With DFT-LDA, we obtain for intermetallic ZrNi₆Al (P4/mmm, tetragonal) (+3% biaxial strain in (110), no Poisson relaxation) a D(E) averaged from about 0.2 eV below to about 0.2 eV above EF of 0.825 states/eV per atom. With DFT (PBEsol), we obtain for PtAsS (Pmn21) a D(E) averaged from about 0.2 eV below to about 0.2 eV above EF of 0.572 states/eV per atom, a Hill shear modulus of 38.33 GPa, a Hill-averaged Young's modulus of 105.2 GPa, a direction-averaged Drude plasma frequency of 4.240 eV, a ρ0λ averaged over transport directions of 13.68 10⁻¹⁶ Ω m² and a Voigt-Reuss-Hill Poisson ratio ν_VRH of 0.373. With DFT (PBEsol), we obtain for Sc₂TeS (P6₃/mmc, hexagonal) ((0001) biaxial strain, ε = -2.4%) a D(E) averaged from about 0.2 eV below to about 0.2 eV above EF of 0.280 states/eV per atom, an E_strain of 10.91 meV atom⁻¹ and an average in-plane stress (σxx + σyy)/2 (tensile > 0) of -3.661 GPa. Calculations on MgLuZn (P-62m) with rev-vdW-DF2 yield a D(E) averaged from about 0.2 eV below to about 0.2 eV above EF of 0.656 states/eV per atom. Calculations on intermetallic CaZnGa₂ (R3̄m, rhombohedral) with r²SCAN+D3(BJ)+SOC yield a D(E) averaged from about 0.2 eV below to about 0.2 eV above EF of 0.318 states/eV per atom and a Fermi-surface average of vF of 7.830 10⁵ m/s. With rVV10, we obtain for TaMoS₃Te (P3m1, trigonal) ((0001) biaxial strain, ε = -2%) (remark: doubtful: two programs disagree under rVV10) a D(E) averaged from about 0.2 eV below to about 0.2 eV above EF of 0.763 states/eV per atom, a largest single-site spin moment (m_max) of 0.000 μ_B and an E_strain of 8.022 meV atom⁻¹. Calculations on MgMoCu2 (P4/mmm) with WC yield a D(E) averaged from about 0.2 eV below to about 0.2 eV above EF of 0.466 states/eV per atom and a Fermi-surface average of vF of 5.400 10⁵ m/s. Calculations on intermetallic NbVPd₂ (P4/mmm, tetragonal) with hybrid DFT (HSE06) yield a D(E) averaged from about 0.2 eV below to about 0.2 eV above EF of 0.582 states/eV per atom. Calculations on Mo2GaC MAX phase (P63/mmc) with MS1 yield a D(E) averaged from about 0.2 eV below to about 0.2 eV above EF of 0.534 states/eV per atom. With DFT (PBEsol), we obtain for calcium gold antimonide (CaAuSb) (P6₃mc, hexagonal) (uniaxial strain ε = +1.2% along [11̄00]) a D(E) averaged from about 0.2 eV below to about 0.2 eV above EF of 0.063 states/eV per atom, an E_strain of 0.902 meV atom⁻¹ and a uniaxial tensile stress (negative in compression) of 0.996 GPa. With revTPSS, we obtain for tantalum niobium nitride (TaNb₂N₃) (Cm, monoclinic) a D(E) averaged from about 0.2 eV below to about 0.2 eV above EF of 0.080 states/eV per atom. Calculations on titanium niobium gallium nitride (Ti₃NbGa₂N₂) (P3m1, trigonal) with hybrid DFT (HSE06) yield a D(E) averaged from about 0.2 eV below to about 0.2 eV above EF of 0.351 states/eV per atom. With DFT (r2SCAN), we obtain for Cr4Ru (I4/m) (+1% biaxial strain in the (001) plane) a D(E) averaged from about 0.2 eV below to about 0.2 eV above EF of 1.088 states/eV per atom, an E_strain of 3.908 meV atom⁻¹ and an average in-plane stress (σxx + σyy)/2 (tensile > 0) of 5.119 GPa. Calculations on 1T-TaS2 (P-3m1) with HSE06+D3(BJ) yield a D(E) averaged from about 0.2 eV below to about 0.2 eV above EF of 0.391 states/eV per atom and a Fermi-surface average of vF of 6.602 10⁵ m/s. With DFT-LDA, we obtain for intermetallic NiRhAl₂ (R3m, rhombohedral) (in the NiAgAl₂ lattice) a D(E) averaged from about 0.2 eV below to about 0.2 eV above EF of 0.657 states/eV per atom and a Fermi-surface average of vF of 3.915 10⁵ m/s. Calculations on Ti2VSi3 (Amm2) (+0.8% biaxial strain in the (100) plane) with DFT (PBEsol) yield a D(E) averaged from about 0.2 eV below to about 0.2 eV above EF of 0.669 states/eV per atom, an E_strain of 1.138 meV atom⁻¹ and an average in-plane stress (σxx + σyy)/2 (tensile > 0) of 1.476 GPa.